DFT results

| Compound | System | Theory | Remark | Result |
|---|---|---|---|---|
| thermal ALD cycle RuF5 → purge → AlH(CH3)2 → purge for RuAl on the Al-terminated (100) surface of RuAl | doses: 10 Pa for 2 s then 100 Pa for 10 s, with 5 s purges | a mean-field microkinetic model on r²SCAN+rVV10//rev-vdW-DF2 (worse than guessing on published processes) | this model missed its lab check; saturation is unsure, as dense layers rebuild the surface; self-limited growth, off the film's composition, with solid C favoured; the outcome rests on a by-product's vapour pressure, which is very unsure | net Al gain per ALD cycle at a substrate temperature of 200 °C 0.00 atoms/nm²; net Ru gain per ALD cycle at a substrate temperature of 200 °C 4.5 atoms/nm² |
| CoAl-on-CoAl(110) thermal ALD (Al/Co-terminated starting surface, Co(CH2CHCH2)(CO)3 pulse, then Al(CH3)2Cl pulse, then H2 pulse) | doses: 10 Pa for 2 s then 100 Pa for 10 s then 100 Pa for 10 s, with 5 s purges | a mean-field microkinetic model on RPBE//rev-vdW-DF2 (worse than guessing on published processes) | this model missed its lab check; growth from the precursor alone may be false; the model has no sink for the precursor's carbon, so any that stays limits growth; no growth of CoAl; that may be false, as this functional puts deposition too far uphill; not yet steady | net Al gain per ALD cycle at a substrate temperature of 400 °C 0.024 atoms/nm²; net Co gain per ALD cycle at a substrate temperature of 400 °C 0.00 atoms/nm² |
| thermal ALD of RhAl on Al/Rh-terminated RhAl(110) from RhH(PF3)4, then Al(C2H5)3 | doses: 10 Pa for 2 s then 100 Pa for 10 s, with 5 s purges | a mean-field microkinetic model on optB88-vdW//rev-vdW-DF2 (worse than guessing on published processes) | this model missed its lab check; growth from the precursor alone may be false; saturation is unsure, as dense layers rebuild the surface; no growth of RhAl, with solid Rh2P favoured; that may be false, as this functional puts deposition too far uphill | net Al gain per ALD cycle at a substrate temperature of 100 °C 0.00 atoms/nm²; net Rh gain per ALD cycle at a substrate temperature of 100 °C 0.00 atoms/nm² |
| thermal ALD of Al3Sc on Al/Sc-terminated Al3Sc(111) from Sc(Me-amd)3, then Al(N(CH3)2)3, then H2 | doses: 10 Pa for 2 s then 100 Pa for 10 s then 100 Pa for 10 s, with 5 s purges, Me-amd: N,N'-dimethylacetamidinate | a mean-field microkinetic model on rev-vdW-DF2 (worse than guessing on published processes) | this model missed its lab check; the precursor already loosens a ligand as it lands; the model has no sink for the precursor's carbon, so any that stays limits growth; saturation is unsure, as dense layers rebuild the surface; self-limited growth, off the film's composition, with solid ScN favoured | net Al gain per ALD cycle at a substrate temperature of 300 °C 0.00 atoms/nm²; net Sc gain per ALD cycle at a substrate temperature of 300 °C 1.0 atoms/nm² |
| thermally activated atomic layer deposition of TiAl on (110)-oriented, aluminum-terminated gamma TiAl via a Ti(CH3)Cl3–Al(CH3)3 pulse sequence | doses: 10 Pa for 2 s then 100 Pa for 10 s, with 5 s purges | a mean-field microkinetic model on rev-vdW-DF2 (worse than guessing on published processes) | this model missed its lab check; growth from the precursor alone may be false; the model has no sink for the precursor's carbon, so any that stays limits growth; saturation is unsure, as dense layers rebuild the surface; no growth of TiAl, with solid TiC favoured; that may be false, as this functional puts deposition too far uphill; not yet steady | net Al gain per ALD cycle at a substrate temperature of 100 °C 0.00 atoms/nm²; net Ti gain per ALD cycle at a substrate temperature of 100 °C 0.00 atoms/nm² |
| Ti(N(CH3)2)4/AlI3/H2 thermal ALD of Al3Ti on Al-terminated Al3Ti(110) | doses: 10 Pa for 2 s then 100 Pa for 10 s then 100 Pa for 10 s, with 5 s purges | a mean-field microkinetic model on rev-vdW-DF2 (worse than guessing on published processes) | this model missed its lab check; the model has no sink for the precursor's carbon, so any that stays limits growth; saturation is unsure, as dense layers rebuild the surface; etching, with solid C favoured; that may be false, as this functional puts deposition too far uphill; the amount may depend on the film's assumed reach | net Al gain per ALD cycle at a substrate temperature of 400 °C -11 atoms/nm²; net Ti gain per ALD cycle at a substrate temperature of 400 °C -3.8 atoms/nm² |
| thermal ALD of IrAl on Al/Ir-terminated IrAl(110) from Ir(C2H4)2Cp, then Al(CH3CH(CH2)CH3)3 | doses: 10 Pa for 2 s then 100 Pa for 10 s, with 5 s purges | a mean-field microkinetic model on RPBE//rev-vdW-DF2 (worse than guessing on published processes) | this model missed its lab check; the model has no sink for the precursor's carbon, so any that stays limits growth; no growth of IrAl; that may be false, as this functional puts deposition too far uphill | net Al gain per ALD cycle at a substrate temperature of 100 °C 0.00 atoms/nm²; net Ir gain per ALD cycle at a substrate temperature of 100 °C 0.00 atoms/nm²; net Al gain per ALD cycle at a substrate temperature of 200 °C 0.00 atoms/nm²; net Ir gain per ALD cycle at a substrate temperature of 200 °C 0.00 atoms/nm²; net Al gain per ALD cycle at a substrate temperature of 300 °C 0.00 atoms/nm²; net Ir gain per ALD cycle at a substrate temperature of 300 °C 0.00 atoms/nm² |
| thermal ALD of Al3Ta on Al-terminated Al3Ta(110) from TaCp(CO)4, then Al(CH3CH(CH2)CH3)3 | doses: 10 Pa for 2 s then 100 Pa for 10 s, with 5 s purges | a mean-field microkinetic model on optB88-vdW//rev-vdW-DF2 (worse than guessing on published processes) | this model missed its lab check; the model has no sink for the precursor's carbon, so any that stays limits growth; saturation is unsure, as dense layers rebuild the surface; the cycles deposit an excess of the co-reactant's metal; the co-reactant alone keeps depositing its own metal | net Al gain per ALD cycle at a substrate temperature of 400 °C 85000 atoms/nm²; net Ta gain per ALD cycle at a substrate temperature of 400 °C 0.00 atoms/nm² |
| thermal ALD of CuAl2 on Al-terminated θ-CuAl2(001) from Cu(acac)2, then AlI3, then H2 | doses: 10 Pa for 2 s then 100 Pa for 10 s then 100 Pa for 10 s, with 5 s purges, acac: acetylacetonate | a mean-field microkinetic model on RPBE//rev-vdW-DF2 (worse than guessing on published processes) | this model missed its lab check; the precursor already loosens a ligand as it lands; the model has no sink for the precursor's carbon, so any that stays limits growth; saturation is unsure, as dense layers rebuild the surface; etching; that may be false, as this functional puts deposition too far uphill; the amount may depend on the film's assumed reach; etching may be this functional's error | net Al gain per ALD cycle at a substrate temperature of 400 °C -10 atoms/nm²; net Cu gain per ALD cycle at a substrate temperature of 400 °C -5.0 atoms/nm² |
| Ni(iPr-DAD)2/AlI3/H2 thermal ALD process for NiAl on Al/Ni-terminated NiAl(110) | doses: 10 Pa for 2 s then 100 Pa for 10 s then 100 Pa for 10 s, with 5 s purges, iPr-dad: 1,4-diisopropyl-1,4-diazabutadiene | a mean-field microkinetic model on rev-vdW-DF2 (worse than guessing on published processes) | this model missed its lab check; the model has no sink for the precursor's carbon, so any that stays limits growth; no growth of NiAl, with solid AlN favoured; that may be false, as this functional puts deposition too far uphill; not yet steady | net Al gain per ALD cycle at a substrate temperature of 200 °C 0.00 atoms/nm²; net Ni gain per ALD cycle at a substrate temperature of 200 °C 0.00 atoms/nm² |